Relaxed structures from a DFT study of interstitial H near the interface of amorphous HfO2 on monolayer MoS2

They can include metastable forms and reference structures, such as a clean host or a free molecule. Learned potentials proposed many of the starting structures, and made any amorphous part.

A periodic cell (H17Hf92Mo32O192S64, charge +1), relaxed in HSE06+D3(BJ):
397
Lattice="12.6898 10.9897 0 -12.6898 10.9897 0 0 0 19.6023" pbc="T T T"
S -5.128 6.832 1.542
S -1.94 6.818 1.536
S 1.229 6.821 1.548
S -0.349 9.59 1.529
S -1.943 17.818 1.548
S 1.204 1.32 1.645
S -3.52 4.067 1.574
S -0.352 4.062 1.585
S 2.791 4.063 1.593
S 4.374 6.837 1.573
S 7.56 6.837 1.55
S -9.878 9.592 1.575
S -6.724 9.587 1.577
S -3.54 9.601 1.569
S 2.818 9.59 1.551
S 5.973 9.586 1.58
S 9.148 9.606 1.603
S -8.317 12.321 1.581
S -5.134 12.326 1.552
S -1.942 12.337 1.58
S 1.224 12.324 1.565
S 4.384 12.325 1.567
S 7.562 12.323 1.567
S 10.747 12.328 1.617
S -6.726 15.065 1.557
S -3.527 15.067 1.56
S -0.354 15.067 1.561
S 2.8 15.064 1.578
S 5.974 15.064 1.555
S 1.227 17.823 1.557
S 4.375 17.832 1.574
S -0.356 20.584 1.569
Mo -1.944 3.18 3.136
Mo -6.711 5.915 3.084
Mo -3.541 5.92 3.078
Mo -0.357 5.915 3.09
Mo 2.806 5.91 3.104
Mo 5.977 5.914 3.087
Mo -8.298 8.664 3.112
Mo -5.135 8.658 3.084
Mo -1.932 8.658 3.059
Mo 1.228 8.659 3.072
Mo 4.389 8.666 3.104
Mo 7.551 8.656 3.1
Mo -9.882 11.403 3.141
Mo -6.715 11.413 3.107
Mo -3.547 11.423 3.096
Mo -0.357 11.4 3.098
Mo 2.801 11.41 3.107
Mo 5.971 11.413 3.11
Mo 9.136 11.423 3.128
Mo 1.22 14.149 3.115
Mo -8.298 14.153 3.115
Mo -5.127 14.16 3.084
Mo -1.943 14.171 3.109
Mo 4.393 14.155 3.104
Mo 7.561 14.16 3.094
Mo -3.543 16.907 3.08
Mo -0.357 16.903 3.09
Mo 2.807 16.9 3.102
Mo -1.937 19.644 3.091
Mo 1.227 19.647 3.1
Mo -0.372 0.4 3.154
Mo 1.218 3.164 3.154
S -3.553 4.107 4.639
S -5.124 6.833 4.616
S -1.958 6.837 4.602
S 1.227 6.838 4.628
S 4.399 6.829 4.632
S 7.563 6.825 4.623
S 9.149 9.547 4.61
S -6.702 9.575 4.647
S -3.529 9.554 4.582
S -0.351 9.553 4.598
S 2.797 9.569 4.633
S -5.131 12.338 4.635
S -1.96 12.326 4.633
S 1.209 12.309 4.641
S 4.386 12.327 4.647
S -6.701 15.08 4.627
S -3.546 15.085 4.628
S -0.358 15.091 4.639
S 2.817 15.072 4.647
S 5.981 15.083 4.626
S -1.96 17.809 4.614
S 1.229 17.812 4.637
S 4.403 17.812 4.633
S -0.355 20.524 4.638
S 1.212 1.317 4.681
S -0.363 4.118 4.663
S 2.826 4.093 4.664
S -9.882 9.558 4.658
S 5.973 9.576 4.65
S -8.287 12.326 4.662
S 7.54 12.342 4.651
S 10.714 12.33 4.672
H -3.668 10.132 6.666
H 9.021 10.127 6.685
H -1.421 7.441 6.946
H -1.43 18.441 6.968
H -3.673 3.405 7.131
H -3.677 14.408 7.129
O -0.797 10.684 7.245
O 2.476 13.032 7.202
O -10.203 13.053 7.221
O -0.636 2.585 7.337
O -0.552 7.532 7.344
O 11.894 10.685 7.268
O -3.539 10.802 7.343
O -0.632 13.577 7.319
O 9.15 10.797 7.362
H -6.402 16.431 7.441
O -0.554 18.529 7.355
O 6.722 6.302 7.544
Hf -1.969 12.201 7.527
Hf 10.717 12.199 7.55
H 6.297 16.429 7.455
O 1.587 4.782 7.618
O -5.971 6.306 7.561
O 3.622 6.629 7.65
O 1.596 15.774 7.604
O 3.631 17.635 7.644
O -8.389 9.829 7.815
O 4.296 9.82 7.807
O -7.367 14.895 7.805
O 5.324 14.891 7.798
O 1.893 9.803 7.941
O -3.74 13.824 7.897
O 8.955 13.812 7.901
O -10.79 9.807 7.953
O 5.164 12.093 8.25
Hf 1.032 2.875 8.332
Hf 3.588 4.74 8.293
O -1.684 5.034 8.326
Hf -9.599 11.534 8.311
Hf 3.085 11.527 8.303
O -7.522 12.108 8.253
Hf 1.037 13.866 8.314
Hf 3.593 15.744 8.282
O -1.676 16.017 8.323
Hf -0.043 9.31 8.382
Hf -0.034 20.301 8.399
O -5.134 9.011 8.47
O 7.561 8.996 8.481
Hf 0.097 5.845 8.561
Hf -9.444 8.257 8.621
Hf 3.235 8.252 8.607
Hf 0.101 16.834 8.553
Hf -6.098 13.606 8.656
Hf 6.578 13.593 8.652
Hf -6.717 10.25 8.836
Hf 5.969 10.227 8.832
O 1.276 7.549 9.048
O 1.287 18.535 9.048
Hf -5.489 7.09 9.249
Hf 7.208 7.059 9.244
O -5.193 11.685 9.24
O 1.059 1.133 9.29
O 7.486 11.674 9.255
O 1.05 12.132 9.286
O -3.595 6.439 9.426
O -1.987 8.852 9.389
Hf -3.587 10.078 9.39
Hf 9.099 10.07 9.406
O -2.226 11.718 9.425
O 10.454 11.718 9.447
O -3.578 17.439 9.422
O -1.983 19.85 9.407
O 5.296 8.103 9.544
O 2.952 3.224 9.597
Hf -3.071 4.423 9.587
O -7.393 8.112 9.563
O 2.962 14.215 9.572
O -5.195 15.392 9.558
Hf -3.069 15.414 9.589
O 7.497 15.357 9.559
O 0.535 4.268 9.873
O 0.558 15.262 9.868
O 3.715 5.541 10.183
O 3.715 16.54 10.171
O 0.429 9.739 10.334
O -9.515 11.181 10.318
O 3.158 11.179 10.311
O -0.476 17.549 10.44
O 0.445 20.718 10.351
O -0.468 6.559 10.456
O -6.726 13.546 10.521
O 5.948 13.537 10.521
O -1.593 3.202 10.586
O -1.579 14.199 10.568
O 3.054 8.312 10.725
O 3.063 19.292 10.742
O -4.234 8.55 10.836
O -6.895 10.593 10.772
O 5.778 10.566 10.768
Hf -2.465 7.362 10.913
O 8.457 8.55 10.854
Hf -2.461 18.355 10.926
O -4.133 13.648 11.017
O -6.198 6.226 11.055
O 6.491 6.229 11.061
O 8.542 13.63 11.057
Hf 0.882 7.987 11.161
Hf -11.501 11.525 11.177
Hf 1.167 11.534 11.173
Hf 0.886 18.951 11.164
Hf -8.069 6.994 11.278
Hf 4.626 7.006 11.254
O -3.81 10.941 11.3
O 8.868 10.94 11.318
Hf -2.381 12.573 11.301
Hf 10.292 12.569 11.322
O -2.415 5.359 11.358
Hf -5.576 12.071 11.42
Hf 7.087 12.053 11.417
Hf 2.97 14.984 11.449
O -2.413 16.349 11.361
Hf 2.987 3.991 11.474
Hf 6.857 15.159 11.543
Hf -0.481 4.674 11.622
Hf -5.822 15.162 11.557
Hf -0.475 15.671 11.613
Hf 4.027 10.205 11.846
Hf -8.632 10.214 11.857
O 1.513 5.38 11.981
O 1.527 16.401 11.959
O 1.816 2.303 12.104
O -1.038 8.28 12.103
O 1.809 13.298 12.089
O -1.029 19.257 12.116
O -0.634 0.778 12.176
O -0.641 11.781 12.178
O -7.77 15.198 12.306
O 4.909 15.234 12.287
O -7.446 8.612 12.476
O 5.189 8.604 12.496
O -10.601 10.246 12.471
O 2.058 10.239 12.466
Hf -4.417 9.313 12.744
Hf 8.282 9.314 12.759
O -4.478 4.693 13.028
O -3.39 7.412 12.978
O 1.533 7.88 13.021
O 4.554 11.636 13.023
O -5.8 13.431 13.049
O -4.467 15.689 13.034
O -3.391 18.404 12.99
O 1.551 18.872 13.012
O 3.765 6.514 13.067
O -8.125 11.634 13.054
O 6.868 13.43 13.054
O 3.802 17.531 13.133
O -5.542 10.887 13.166
O 7.137 10.884 13.171
O -2.87 12.708 13.282
O 9.853 12.713 13.323
O -0.337 3.61 13.387
O -0.351 14.595 13.358
O 9.986 9.84 13.501
O -2.731 9.854 13.513
O 2.815 4.029 13.709
O -0.481 6.164 13.691
O 2.81 15.024 13.676
O -0.455 17.17 13.673
Hf 1.812 6.079 13.965
Hf -1.628 8.002 14.02
Hf 1.814 17.065 13.974
Hf -1.606 18.949 14.044
Hf 1.345 2.606 14.136
O 6.067 5.969 14.137
Hf 11.243 11.332 14.083
Hf -1.496 11.389 14.115
Hf 1.346 13.601 14.128
O -6.615 5.967 14.193
Hf 8.538 14.019 14.247
Hf 4.984 7.7 14.312
Hf -7.621 7.751 14.315
Hf -4.118 14.037 14.281
Hf 4.686 4.487 14.438
Hf -4.58 6.302 14.403
O -5.46 8.32 14.385
O 7.188 8.334 14.383
Hf 1.6 9.466 14.37
Hf -6.752 11.902 14.439
Hf 5.904 11.904 14.423
Hf 4.67 15.483 14.43
Hf -4.597 17.304 14.394
Hf 1.647 20.441 14.358
O -0.423 9.641 14.485
O -0.388 20.591 14.521
O -10.958 11.535 14.644
O 1.737 11.535 14.652
O -9.092 9.1 14.815
O 3.541 9.067 14.833
O -2.604 6.236 15.15
O 4.813 13.512 15.127
O -2.634 17.214 15.137
Hf -1.036 4.834 15.198
O -7.854 13.517 15.171
Hf -1.083 15.794 15.176
O -0.231 1.733 15.339
O -0.215 12.753 15.329
O 0.97 15.56 15.317
O -2.464 3.361 15.444
O 1.001 4.598 15.359
O 3.506 5.949 15.403
O 1.218 7.529 15.366
O -2.455 14.279 15.439
O 1.386 18.537 15.359
O -4.813 4.546 15.501
O -5.129 12.807 15.538
O 7.56 12.772 15.536
O -4.79 15.574 15.513
O 3.471 16.829 15.467
O -6.925 10.303 15.638
O 5.689 10.333 15.651
O -2.474 11.541 15.799
O 10.22 11.464 15.768
O -2.652 8.71 15.87
O 10.04 8.729 15.879
O 2.261 2.585 16.096
O 2.285 13.59 16.095
O -7.402 7.811 16.346
O 5.236 7.794 16.351
O -4.789 6.947 16.483
O 7.905 7.007 16.5
Hf 7.037 8.919 16.521
O -7.299 15.637 16.515
O -0.641 17.504 16.495
Hf -5.583 8.913 16.568
O -11.019 9.701 16.616
O 1.652 9.68 16.612
O 5.329 15.509 16.584
O -0.67 6.275 16.712
Hf -11.37 11.701 16.682
Hf 1.299 11.718 16.696
Hf -8.738 9.503 16.815
Hf 3.889 9.542 16.826
Hf -1.662 2.079 16.887
Hf -1.43 13.087 17.024
Hf -2.459 7.111 17.136
Hf -8.429 13.392 17.105
Hf 4.237 13.454 17.081
Hf -2.436 18.138 17.116
O -4.564 10.524 17.154
O 8.117 10.455 17.159
O -9.267 11.489 17.197
O -0.819 15.065 17.151
Hf 0.902 18.72 17.235
O -0.624 3.731 17.314
Hf 1.37 4.03 17.321
Hf -5.446 5.057 17.319
Hf 0.884 7.712 17.262
Hf -2.379 10.195 17.325
O 3.342 11.529 17.286
Hf 1.254 14.983 17.285
Hf -5.419 16.099 17.33
Hf 3.933 6.062 17.395
Hf 10.337 10.184 17.363
O -0.588 11.133 17.403
Hf 3.846 16.974 17.44
O 12.125 11.375 17.535
Hf 7.697 12.48 17.503
Hf -4.899 12.555 17.502
O 1.781 5.926 17.829
O 3.072 7.958 17.79
O 3.099 18.912 17.775
O -0.987 8.467 17.872
O 5.774 12.544 17.937
O -6.846 12.556 17.929
O 1.697 16.908 17.856
O -0.928 19.565 17.863
O 3.412 4.056 17.959
O 0.584 13.208 17.997
O 3.286 14.987 18.034
O 5.642 9.444 18.113
O -6.998 9.466 18.118
O -4.84 14.439 18.123
O 7.859 14.377 18.073
O -3.486 5.636 18.22
O 9.697 12.215 18.153
O -2.912 12.284 18.177
O -3.443 16.662 18.207
O 1.391 2.136 18.325
O -3.611 8.529 18.272
O 9.226 8.554 18.363
O -6.978 6.068 18.514
O 5.751 6.121 18.53
H -6.819 10.345 18.476
H 5.822 10.294 18.529
H -3.058 15.874 18.595
H -3.123 4.886 18.697
H 0.948 1.894 19.143
H -6.802 6.813 19.093
H 5.93 6.878 19.091
H -3.727 8.474 19.222
H 9.27 8.423 19.31

A periodic cell (H17Hf92Mo32O192S64, net moment 1 μB), relaxed in HSE06+D3(BJ):
397
Lattice="12.6898 10.9897 0 -12.6898 10.9897 0 0 0 19.6023" pbc="T T T"
H 0.693 4.794 0.437
S -0.174 4.257 1.365
S 1.287 1.43 1.529
S -5.077 6.942 1.522
S -1.897 6.939 1.495
S 7.62 6.944 1.53
S 1.317 6.971 1.523
S -9.808 9.7 1.528
S -3.475 9.722 1.533
S -0.277 9.713 1.506
S 2.89 9.716 1.545
S -8.237 12.444 1.541
S -5.068 12.444 1.533
S -6.645 15.183 1.543
S -3.459 15.173 1.55
S -1.882 17.918 1.516
S 1.292 17.924 1.529
S -0.288 20.69 1.508
S -3.467 4.171 1.573
S 2.905 4.198 1.554
S 4.449 6.965 1.564
S -6.658 9.705 1.55
S 6.033 9.709 1.569
S 9.209 9.717 1.55
S 1.291 12.441 1.559
S 4.446 12.445 1.565
S 7.615 12.443 1.559
S -1.876 12.453 1.565
S 10.795 12.461 1.591
S -0.291 15.173 1.55
S 2.863 15.177 1.574
S 6.028 15.177 1.553
S 4.437 17.944 1.561
Mo 1.3 3.278 3.048
Mo -0.286 6.04 3.02
Mo -1.868 8.773 3.024
Mo -1.872 19.758 3.04
Mo -0.293 0.523 3.074
Mo -6.654 6.032 3.075
Mo -3.481 6.036 3.051
Mo 2.877 6.032 3.083
Mo 6.043 6.03 3.076
Mo -8.236 8.785 3.084
Mo -5.071 8.775 3.055
Mo 1.296 8.784 3.058
Mo 4.456 8.785 3.099
Mo 7.619 8.768 3.071
Mo -9.823 11.526 3.078
Mo -6.651 11.529 3.081
Mo -3.483 11.534 3.074
Mo -0.296 11.514 3.085
Mo 2.865 11.529 3.105
Mo 6.033 11.529 3.104
Mo 9.199 11.522 3.098
Mo -8.223 14.268 3.087
Mo -5.06 14.273 3.073
Mo -1.879 14.28 3.102
Mo 1.281 14.265 3.109
Mo 4.451 14.273 3.104
Mo 7.61 14.278 3.094
Mo -3.479 17.018 3.061
Mo -0.295 17.016 3.068
Mo 2.867 17.019 3.09
Mo 1.291 19.761 3.052
Mo -1.941 3.263 3.179
S 1.274 1.448 4.596
S -0.292 4.217 4.571
S 2.871 4.192 4.617
S -1.884 6.945 4.554
S 1.277 6.943 4.595
S 4.462 6.942 4.624
S 7.631 6.943 4.606
S -5.059 6.956 4.595
S 9.224 9.649 4.572
S -9.829 9.69 4.61
S -6.64 9.692 4.619
S -3.462 9.662 4.551
S -0.295 9.662 4.578
S 2.86 9.686 4.628
S 6.049 9.687 4.638
S -8.237 12.437 4.623
S -5.07 12.445 4.617
S -1.903 12.429 4.623
S 1.265 12.424 4.632
S 4.45 12.443 4.645
S 7.613 12.447 4.638
S -6.638 15.192 4.615
S -3.481 15.201 4.618
S -0.299 15.209 4.631
S 2.873 15.194 4.643
S 6.034 15.205 4.627
S -1.895 17.936 4.58
S 1.285 17.942 4.611
S 4.46 17.942 4.62
S -0.286 20.655 4.575
S -3.518 4.234 4.653
S 10.785 12.396 4.656
H -3.657 10.129 6.669
H 9.033 10.13 6.675
H -1.411 7.442 6.931
H -1.419 18.426 6.939
H -3.677 3.408 7.136
H -3.674 14.402 7.139
O -10.215 13.018 7.21
O 2.476 13.027 7.219
O -0.634 2.582 7.329
O -0.549 7.527 7.345
O -0.807 10.672 7.257
O 11.887 10.671 7.262
O -3.548 10.797 7.349
O -0.636 13.569 7.332
O -0.554 18.51 7.348
O 9.145 10.796 7.357
H -6.394 16.426 7.447
H 6.293 16.427 7.441
Hf -1.974 12.195 7.543
Hf 10.721 12.193 7.544
O 1.591 4.773 7.611
O -5.969 6.3 7.552
O 6.721 6.3 7.556
O 3.625 6.631 7.642
O 1.585 15.76 7.616
O 3.624 17.613 7.645
O -8.398 9.805 7.818
O 4.292 9.808 7.822
O -7.372 14.88 7.797
O 5.317 14.878 7.802
O -10.8 9.784 7.95
O -3.741 13.809 7.9
O 8.951 13.81 7.903
O 1.89 9.79 7.952
Hf 1.037 2.863 8.323
Hf 3.588 4.742 8.284
O -1.691 5.021 8.328
Hf -9.612 11.51 8.309
Hf 3.08 11.514 8.314
O -7.533 12.085 8.253
O 5.158 12.086 8.255
Hf 1.031 13.852 8.332
Hf 3.585 15.724 8.287
O -1.694 16.005 8.335
Hf -0.046 9.299 8.393
Hf -0.047 20.283 8.393
O -5.14 8.992 8.481
O 7.551 8.992 8.484
Hf 0.09 5.83 8.556
Hf -9.455 8.234 8.624
Hf 3.235 8.238 8.627
Hf 0.087 16.818 8.563
Hf -6.115 13.586 8.659
Hf 6.577 13.586 8.66
Hf -6.727 10.227 8.841
Hf 5.965 10.228 8.842
O 1.275 7.531 9.052
O 1.274 18.517 9.053
O -5.205 11.669 9.247
O 7.486 11.668 9.249
O 1.048 1.125 9.291
Hf -5.496 7.062 9.255
Hf 7.195 7.064 9.259
O 1.043 12.113 9.295
O -3.598 6.432 9.43
O -1.994 8.846 9.397
Hf -3.596 10.064 9.399
Hf 9.097 10.064 9.402
O -2.235 11.709 9.438
O 10.457 11.708 9.441
O -3.598 17.42 9.437
O -1.993 19.833 9.4
O 2.954 3.216 9.577
Hf -3.081 4.41 9.594
O -7.403 8.09 9.564
O 5.286 8.09 9.568
O 2.95 14.201 9.585
O -5.208 15.363 9.564
Hf -3.082 15.397 9.603
O 7.483 15.364 9.563
O 0.542 4.261 9.87
O 0.539 15.249 9.876
O 3.709 5.54 10.174
O 3.709 16.523 10.177
O 0.428 9.718 10.346
O -9.532 11.163 10.315
O 3.156 11.166 10.318
O 0.428 20.707 10.344
O -0.49 6.551 10.442
O -0.489 17.539 10.449
O -6.745 13.528 10.525
O 5.947 13.528 10.526
O -1.594 3.196 10.578
O -1.592 14.183 10.586
O 3.049 8.288 10.746
O 3.048 19.277 10.742
O -4.243 8.541 10.847
O -6.909 10.572 10.774
O 5.779 10.574 10.774
Hf -2.475 7.352 10.927
O 8.449 8.541 10.851
Hf -2.474 18.341 10.932
O -4.143 13.628 11.032
O 8.545 13.627 11.035
O -6.207 6.216 11.07
O 6.484 6.218 11.073
Hf 0.868 7.957 11.167
Hf -11.525 11.511 11.179
Hf 1.164 11.513 11.185
Hf 0.87 18.947 11.168
Hf 4.612 6.98 11.288
O -3.818 10.928 11.309
O 8.872 10.929 11.312
Hf -2.388 12.556 11.322
Hf 10.301 12.559 11.321
Hf 4.611 17.97 11.284
O -2.428 5.347 11.364
Hf -5.59 12.052 11.425
Hf 7.099 12.051 11.427
O -2.427 16.335 11.371
Hf 2.964 3.982 11.456
Hf 2.965 14.969 11.463
Hf -0.489 4.673 11.621
Hf -5.838 15.145 11.558
Hf 6.852 15.144 11.557
Hf -0.488 15.661 11.629
Hf -8.655 10.198 11.856
Hf 4.033 10.199 11.856
O 1.517 5.394 11.96
O 1.517 16.377 11.966
O 1.804 2.292 12.087
O -1.05 8.264 12.117
O 1.802 13.281 12.098
O -1.048 19.253 12.119
O -0.641 0.769 12.19
O -0.644 11.755 12.193
O -7.79 15.228 12.294
O 4.901 15.217 12.299
O -7.477 8.599 12.483
O 5.216 8.602 12.482
O -10.624 10.231 12.472
O 2.067 10.234 12.477
Hf -4.415 9.3 12.759
Hf 8.278 9.303 12.761
O -4.49 4.679 13.038
O -3.403 7.4 12.986
O 1.522 7.873 13.018
O -8.139 11.618 13.045
O 4.551 11.617 13.046
O -5.819 13.417 13.044
O 6.869 13.415 13.048
O -4.493 15.673 13.041
O -3.401 18.391 12.99
O 1.525 18.86 13.018
O 3.775 6.538 13.14
O 3.772 17.521 13.128
O -5.553 10.873 13.171
O 7.136 10.871 13.173
O -2.87 12.683 13.303
O 9.821 12.683 13.303
O -0.371 3.58 13.351
O -0.366 14.572 13.363
O -2.724 9.833 13.521
O 9.969 9.834 13.521
O -0.484 6.154 13.646
O 2.802 4.015 13.675
O 2.802 15.005 13.687
O -0.481 17.144 13.653
Hf 1.799 6.066 13.972
Hf -1.621 7.948 14.046
Hf 1.799 17.054 13.977
Hf -1.619 18.938 14.049
Hf 1.333 2.593 14.122
Hf -1.493 11.347 14.131
Hf 11.201 11.348 14.128
Hf 1.334 13.583 14.137
O -6.65 5.958 14.194
O 6.039 5.964 14.202
Hf -7.657 7.74 14.324
Hf 5.041 7.752 14.325
Hf -4.134 14.014 14.283
Hf 8.554 14.01 14.282
Hf 4.655 4.477 14.443
Hf -4.617 6.292 14.397
O -5.494 8.318 14.384
O 7.199 8.321 14.387
Hf 1.614 9.443 14.373
Hf -6.773 11.888 14.438
Hf 5.915 11.886 14.441
Hf 4.658 15.461 14.444
Hf -4.614 17.284 14.402
Hf 1.616 20.432 14.371
O -0.419 9.589 14.525
O -0.417 20.58 14.524
O -10.98 11.518 14.653
O 1.713 11.518 14.662
O -9.118 9.097 14.827
O 3.568 9.095 14.83
O -2.669 6.187 15.13
O -7.873 13.501 15.136
O 4.81 13.494 15.141
O -2.666 17.18 15.135
Hf -1.104 4.785 15.162
Hf -1.1 15.776 15.171
O -0.225 1.762 15.335
O 0.952 4.553 15.295
O -0.228 12.744 15.339
O 0.957 15.543 15.316
O 1.364 7.528 15.363
O 1.364 18.521 15.363
O -2.482 3.28 15.451
O -4.852 4.541 15.513
O 3.438 5.815 15.474
O -5.144 12.784 15.535
O 7.545 12.78 15.537
O -2.481 14.269 15.45
O -4.848 15.535 15.517
O 3.456 16.826 15.464
O -6.966 10.312 15.658
O 5.721 10.303 15.656
O -2.483 11.524 15.807
O 10.214 11.526 15.805
O -2.709 8.711 15.877
O 9.989 8.713 15.877
O 2.287 2.581 16.081
O 2.277 13.57 16.101
O -0.678 6.518 16.432
O -7.434 7.814 16.351
O 5.248 7.808 16.356
O -0.674 17.507 16.443
O -4.823 6.951 16.478
O 7.867 6.958 16.485
Hf -5.612 8.911 16.571
Hf 7.072 8.913 16.576
O -11.024 9.671 16.628
O 1.661 9.665 16.633
O -7.382 15.511 16.596
O 5.304 15.506 16.594
Hf -11.387 11.704 16.697
Hf 1.297 11.7 16.705
Hf -8.783 9.505 16.835
Hf 3.899 9.499 16.839
Hf -1.44 2.085 17.023
Hf -1.442 13.071 17.027
O -0.825 4.071 17.144
Hf -2.485 7.117 17.11
Hf -8.436 13.435 17.09
Hf 4.249 13.432 17.096
Hf -2.478 18.112 17.115
Hf 0.847 7.713 17.236
O -4.593 10.521 17.163
O 8.1 10.517 17.161
O -0.832 15.056 17.15
Hf 0.855 18.707 17.238
Hf 1.253 3.971 17.251
Hf -5.471 5.077 17.326
Hf -2.405 10.185 17.346
Hf 10.294 10.188 17.346
O -9.333 11.517 17.286
O 3.354 11.511 17.292
Hf 1.244 14.962 17.284
Hf -5.467 16.07 17.33
Hf 3.821 5.975 17.441
O -0.598 11.112 17.405
O 12.099 11.122 17.405
Hf 3.818 16.967 17.44
Hf -4.921 12.544 17.502
Hf 7.768 12.541 17.503
O 3.069 7.899 17.791
O 1.66 16.899 17.844
O 3.078 18.897 17.789
O 1.643 5.9 17.861
O -1.032 8.453 17.926
O -6.868 12.556 17.913
O 5.82 12.551 17.913
O -1.024 19.454 17.923
O 0.582 2.215 17.994
O 3.266 3.984 18.031
O 0.569 13.192 18.001
O 3.268 14.974 18.037
O -7.03 9.452 18.13
O 5.654 9.454 18.133
O -4.854 14.429 18.134
O 7.833 14.426 18.13
O -3.502 5.661 18.221
O -2.926 12.265 18.181
O 9.766 12.265 18.177
O -3.497 16.652 18.218
O -3.659 8.521 18.268
O 9.048 8.527 18.279
O -7.01 6.087 18.515
O 5.679 6.087 18.519
H -6.845 10.325 18.497
H 5.834 10.328 18.499
H -3.14 4.875 18.636
H -3.125 15.866 18.623
H -6.849 6.862 19.057
H 5.837 6.866 19.057
H -3.765 8.382 19.21
H 8.961 8.395 19.223
